{"formula": "X1-lutetium monosilicate", "xc": "r2SCAN+D3(BJ)", "heat of formation [eV per atom]": -3.65}
{"formula": "Al₆B₂N₂As₅P", "sg": "P1, no. 1", "xc": "r²SCAN", "D_calc [g/cm^3]": 3.784, "average nearest-neighbor distance ⟨dNN⟩ [Å]": 2.018, "a-axis length [Å]": 6.228, "length of lattice vector b [Å]": 7.228, "lattice parameter c [Å]": 7.321, "average distance between P and its 3 nearest neighbours [Å]": 2.210}
{"formula": "Al₂Ta₅TiC₄", "sg": "P3m1, no. 156", "case": "point defect Ga_Al (next to 6 Al and 6 Ta), 1 in 8", "xc": "PET-OMAD-S (machine-learned potential)", "substitutional energy [eV]": 0.06}
{"formula": "V4Ni2P3", "case": "(010) film, about 10 Å thick ({10-10} on the underlying hexagonal axes), with Nb for the outermost V", "xc": "HSE", "computed band-gap energy [eV]": 0.00}
{"formula": "epsilon-FeSi", "sg": "P213", "case": "Li substituting for Si, 1 in 16", "xc": "optB88-vdW", "remark": "doubtful: it includes the strain energy of another functional's geometry", "substitutional energy [eV]": 1.21}
{"formula": "RhRuBaP₂(100) slab", "sg": "I4̄m2, no. 119", "case": "7.9 Å film", "xc": "HSE", "mean density of states in a window of roughly ±0.2 eV centred on EF [states/eV per atom]": 0.369}
{"formula": "LuPO4", "sg": "I41/a", "case": "(001) surface, 11.0 Å film", "xc": "GGA-PBEsol", "specific surface energy [J/m^2]": 0.80}
{"formula": "RhSrPF", "sg": "P4/nmm, no. 129", "case": "point defect S_P, 1 in 8", "xc": "vdW-DF3-opt1", "mean density of states in a window of roughly ±0.4 eV centred on EF [states/eV per atom]": 0.362}
{"formula": "TaTlF₆", "sg": "Fm3̄m, no. 225", "xc": "r²SCAN", "hole conductivity effective mass (directional harmonic mean) [mₑ]": 1.019}
{"formula": "Ca3Rh", "sg": "Pnma", "case": "(100) surface, 7.6 Å film", "xc": "DFT-LDA", "remark": "doubtful: it includes the strain energy of another functional's geometry", "specific surface energy [J/m^2]": 0.87}
{"formula": "Hf5TiC3N3", "sg": "P3m1", "xc": "optPBE-vdW", "mean density of states in a window of roughly ±0.4 eV centred on EF [states/eV per atom]": 0.255}
{"formula": "ilmenite-type ZnGeO3", "sg": "R-3", "case": "Fe substituting for Zn, 1 in 8", "xc": "r2SCAN+rVV10", "remark": "doubtful: the run may have ended in a false, metastable or unconverged electronic or spin state", "total spin moment ms of the cell [μ_B]": 4.074}